First-principles data

[PBEsol+U] MgFeS2O8 (Amm2), 2 + 2 superlattice: maximum site-projected spin moment = 3.734 μ_B